{"formula": "GaSbSe2Te", "sg": "R3m", "case": "2D form, 1 ML", "xc": "PBE+D3(BJ)", "remark": "doubtful", "ionization potential [eV]": 4.38}
{"formula": "VCoB2", "sg": "I-4m2", "case": "(100) surface, 7.4 Å film", "xc": "PBEsol", "work function [eV]": 4.63}
{"formula": "AsBrCd2 (11-20) surface", "sg": "P3m1", "case": "film thickness 8.9 Å", "xc": "PBE+D3(BJ)", "electron affinity [eV]": 4.15}
{"formula": "CsCl-type RbI", "sg": "Pm-3m", "case": "(110) surface, 12.3 Å film", "xc": "SevenNet-0+D3(BJ) (machine-learned potential)", "surface energy [J/m²]": 0.19}
{"formula": "C16 Zr2Ni", "sg": "I4/mcm", "case": "(101) surface, 10.2 Å film", "xc": "EAM (force field)", "surface energy [J/m²]": 1.90}
{"formula": "Al2CoMn", "case": "(110) surface slab, ca. 8 Å thick, outermost aluminum exchanged for indium", "xc": "PBEsol", "net magnetic moment [μB per atom]": 0.63}
{"formula": "w-BN", "sg": "P63mc", "case": "(10-10) surface, 8.8 Å film", "xc": "PBEsol", "mean distance to the nearest neighbour [Å]": 1.497, "distance between the film's outermost nuclei [Å]": 7.216, "shortest distance between two atoms [Å]": 1.391}
{"formula": "BrClCsTl", "sg": "P4mm", "xc": "PBE", "remark": "doubtful", "mean electron effective mass [electron masses]": 0.43}
{"formula": "AlInN5Sc3", "sg": "Cm", "xc": "B3LYP", "theoretical band gap [eV]": 2.75}
{"formula": "Fe2NiPt (110) surface", "sg": "Pmmm", "case": "film thickness 4.3 Å", "xc": "PBE", "mean distance to the nearest neighbour [Å]": 2.463, "distance between the film's outermost nuclei [Å]": 2.220, "shortest distance between two atoms [Å]": 2.422}
{"formula": "BiSbSeTe2", "sg": "R3m", "case": "2D form, 3 layers thick", "xc": "PBE", "remark": "doubtful", "ionization potential [eV]": 4.41}
{"formula": "CHfN3Ti3", "sg": "R3m", "case": "Zr substituting for Hf, site fraction 1/4", "xc": "r2SCAN", "density of states within about 0.4 eV of the Fermi level [states/eV per atom]": 0.346}
{"formula": "CoFe3NiPd (010) surface", "sg": "Amm2", "case": "film thickness 5.3 Å", "xc": "PBEsol", "remark": "doubtful: it includes the strain energy of another functional's geometry", "surface energy [J/m²]": 2.72}
{"formula": "NbMo", "sg": "Cmmm", "case": "(100) surface, 6.4 Å film", "xc": "AM05", "remark": "doubtful: it includes the strain energy of another functional's geometry", "surface energy [J/m²]": 3.60}
{"formula": "ThAl3", "sg": "P63/mmc", "case": "neutral Th-on-Al antisite, 24-atom cell, Th-rich", "xc": "r2SCAN+SOC", "remark": "doubtful: it includes the strain energy of another functional's geometry", "formation energy [eV]": 1.66}
{"formula": "elemental manganese", "sg": "Fm-3m", "experiment": "Mn (α, I-43m): shear modulus 79.5 GPa, Young's modulus 198 GPa", "xc": "PBEsol", "remark": "doubtful", "density of states within about 0.4 eV of the Fermi level [states/eV per atom]": 1.434, "shear modulus (Hill average) [GPa]": 139.3, "Young's modulus (Hill average) [GPa]": 363.9, "elastic constant C11 [GPa]": 431.9, "elastic constant C12 [GPa]": 252.0, "elastic constant C44 [GPa]": 186.9}
{"formula": "In2GaAs3", "sg": "Imm2", "case": "(100) surface, 6.3 Å film", "xc": "AM05", "electron affinity [eV]": 4.40}
{"formula": "Al2GaP3", "sg": "Imm2", "case": "Si substituting for P (next to 2 Al and 2 Ga), site fraction 1/15", "xc": "PBEsol", "theoretical widest gap near the Fermi level [eV]": 1.175, "theoretical gap between filled and empty levels [eV]": 0.000}
{"formula": "CoPd", "sg": "R-3m", "xc": "PET-OMat-S (machine-learned potential)", "formation energy [eV per atom]": 0.10}
{"formula": "GeN8Si3Sn2", "sg": "Pm", "case": "neutral Ge-on-Si antisite defect (site 2 of 3), supercell size: 28 atoms", "xc": "PBEsol", "theoretical widest gap near the Fermi level [eV]": 1.810, "theoretical gap between filled and empty levels [eV]": 1.810}
{"formula": "Al3AsB3P5", "sg": "Pmm2", "case": "neutral vacancy on the P sublattice (site 2 of 3), pure-element reservoirs, 24-atom supercell", "xc": "optB88-vdW", "remark": "doubtful: it includes the strain energy of another functional's geometry", "formation energy [eV]": 3.07}
{"formula": "NbSi4Ti", "sg": "F222", "xc": "PBE", "density of states within about 0.2 eV of the Fermi level [states/eV per atom]": 0.264}
{"formula": "CaIn2", "sg": "Cmcm", "case": "Pb substituting for In, 6.25% Pb-doped, under +1% (10-10) epitaxial strain", "xc": "PBEsol", "lattice constant a [Å]": 4.923, "lattice constant b [Å]": 8.467, "lattice constant c [Å]": 7.714, "mean distance from the doped site to its 10 nearest neighbours [Å]": 3.298, "change in volume per atom [%]": 0.887}
{"formula": "wurtzite ZnSe", "sg": "P63mc", "case": "As substituting for Se, under +2% of biaxial strain in the (0001) plane, 1 in 18", "xc": "PBEsol", "remark": "doubtful", "net spin moment of the cell [μB]": 0.208, "largest spin moment on one atom [μB]": 0.034}